Simulation summary

## ordered AgBr₀.₂₅I₀.₇₅ (P3m1, trigonal)
WC results
theoretical widest DOS gap near the Fermi level EF: 1.337 eV
theoretical electronic gap between occupied and empty levels: 1.337 eV